Computed values

When Li$_2$MgSnS$_4$ (Pna2$_1$, #33) is calculated with r²SCAN, the density is 2.66 g/cm³ and the cohesive energy is 3.71 eV/atom.
When CuCoF$_6$ (C2/c, #15) is calculated with r2SCAN+U, the density is 4.46 g/cm³.
When orthorhombic La$_2$CoO$_4$ (Cmce, #64) is calculated with r2SCAN+U, the density is 6.83 g/cm³ and the energy above competing phases is 11 meV/atom.
We ran r2SCAN+rVV10 on Na$_2$PtAs (Cmcm, #63) and found that its density is 6.34 g/cm³, its energy above competing phases is 33 meV/atom, its cohesive energy is 3.40 eV/atom and its states at Fermi level is 0.52 per eV per atom.
We ran r²SCAN on SrHg (Pm-3m, #221) and found that its density is 7.66 g/cm³, its energy above competing phases is -72 meV/atom, its cohesive energy is 1.71 eV/atom and its states at Fermi level is 0.62 per eV per atom.
When ScFe$_2$Ga (Fm-3m, #225) (spin-restricted) is calculated with r²SCAN, the density is 7.19 g/cm³, the cohesive energy is 3.84 eV/atom and the states at Fermi level is 2.236 per eV per atom.
When Mg$_3$O(CN$_2$)$_2$ (R3m, #160) is calculated with r²SCAN, the density is 2.50 g/cm³, the energy above competing phases is 106 meV/atom and the cohesive energy is 5.33 eV/atom.
When GdPt3Cd4 (Immm) is calculated with r²SCAN, the density is 12.16 g/cm³, the energy above competing phases is 70 meV/atom, the cohesive energy is 3.71 eV/atom and the states at Fermi level is 0.46 per eV per atom.
When π-Mg$_3$FeAl$_9$Si$_5$ is calculated with r²SCAN, the density is 2.89 g/cm³, the energy above competing phases is 32 meV/atom, the cohesive energy is 3.71 eV/atom and the states at Fermi level is 0.21 per eV per atom.
We ran r2SCAN+rVV10 on Ca$_3$SbN (Pm-3m, #221) and found that its density is 3.77 g/cm³ and its cohesive energy is 4.18 eV/atom.
When TlHgF$_3$ (Pnma, #62) is calculated with r²SCAN, the density is 9.01 g/cm³, the energy above competing phases is 35 meV/atom and the cohesive energy is 2.76 eV/atom.
When Cs$_2$PtPo$_2$ (Cmc2$_1$, #36) is calculated with r2SCAN+rVV10, the density is 7.20 g/cm³, the energy above competing phases is 15 meV/atom, the cohesive energy is 3.29 eV/atom and the states at Fermi level is 0.00 per eV per atom.
When Y$_2$MgN (P6$_3$/mmc, #194) is calculated with r²SCAN, the density is 4.06 g/cm³, the energy above competing phases is 116 meV/atom, the cohesive energy is 4.60 eV/atom and the states at Fermi level is 0.47 per eV per atom.
We ran GGA-PBE on Rb2TiMoF6 (Fm-3m) and found that its density is 4.48 g/cm³, its energy above competing phases is 625 meV/atom, its cohesive energy is 4.32 eV/atom and its states at Fermi level is 0.62 per eV per atom.
We ran r2SCAN+rVV10 on C$_7$H$_2$NBr$_3$ (P2$_1$/m, #11) and found that its density is 2.71 g/cm³, its energy above competing phases is 328 meV/atom and its cohesive energy is 5.04 eV/atom.
We ran r2SCAN+rVV10 on Be3Mo4S11 (P-6) and found that its density is 3.72 g/cm³, its energy above competing phases is 120 meV/atom and its cohesive energy is 4.82 eV/atom.
When Cr$_2$SiO$_7$ (P1, #1) is calculated with r2SCAN+U, the density is 3.38 g/cm³.
When LuCuTe2 (P3m1) is calculated with r2SCAN+rVV10, the density is 7.63 g/cm³, the energy above competing phases is 32 meV/atom and the cohesive energy is 4.39 eV/atom.
We ran GGA-PBE on D019 VCo3 (P63/mmc) and found that its density is 8.73 g/cm³, its energy above competing phases is 8 meV/atom, its cohesive energy is 5.29 eV/atom and its states at Fermi level is 0.79 per eV per atom.
We ran r²SCAN on LiAuO$_2$ (C2/m, #12) and found that its density is 7.95 g/cm³, its energy above competing phases is 456 meV/atom, its cohesive energy is 3.24 eV/atom and its states at Fermi level is 0.24 per eV per atom.
We ran r2SCAN+rVV10 on tantalum oxide trifluoride (I4/m, #87) and found that its density is 6.34 g/cm³, its energy above competing phases is 44 meV/atom and its cohesive energy is 6.17 eV/atom.
We ran r2SCAN+rVV10 on Na$_2$GeN$_2$ (C2/c, #15) and found that its density is 3.58 g/cm³ and its cohesive energy is 3.48 eV/atom.
When RbMn$_2$I$_3$Br$_2$ (C2, #5) is calculated with r²SCAN, the density is 3.72 g/cm³, the energy above competing phases is 47 meV/atom and the cohesive energy is 2.87 eV/atom.
When Ba$_2$CoTaSe$_6$ (P-3m1, #164) is calculated with r2SCAN+rVV10, the density is 6.55 g/cm³, the energy above competing phases is 17 meV/atom and the cohesive energy is 4.75 eV/atom.
When Rb$_3$FeCl$_5$ (I422, #97) is calculated with r2SCAN+U+rVV10, the density is 3.05 g/cm³ and the energy above competing phases is 15 meV/atom.
When Cs$_3$AuF$_6$ (C2/m, #12) is calculated with GGA-PBEsol, the density is 5.14 g/cm³.
When KFe$_7$O$_{11}$ (R-3m, #166) is calculated with r2SCAN+U, the density is 4.68 g/cm³ and the energy above competing phases is 15 meV/atom.
We ran GGA-PBE on β-Ga2O3 (C2/m) and found that its density is 5.68 g/cm³, its energy above competing phases is -342 meV/atom and its cohesive energy is 4.75 eV/atom. Experiment gives it a density of 5.88 g/cm³ (β, X-ray density) and a cohesive energy of 4.9031 eV per atom (β, monoclinic, 0 K).
We ran GGA-PBE on LuMn$_2$B$_2$ (I4/mmm, #139) and found that its density is 9.03 g/cm³, its energy above competing phases is 17 meV/atom, its cohesive energy is 5.33 eV/atom and its states at Fermi level is 0.42 per eV per atom.
When CrV3O6 (R3) is calculated with r2SCAN+U, the density is 4.97 g/cm³ and the energy above competing phases is 3 meV/atom.
When gallium orthotantalate (I4$_1$/a, #88) is calculated with r²SCAN, the density is 8.74 g/cm³, the energy above competing phases is 30 meV/atom and the cohesive energy is 6.35 eV/atom.
We ran GGA-PBE on Gd$_4$Pt$_3$Sb$_2$ (Amm2, #38) and found that its density is 10.97 g/cm³, its energy above competing phases is 122 meV/atom, its cohesive energy is 5.15 eV/atom and its states at Fermi level is 0.79 per eV per atom.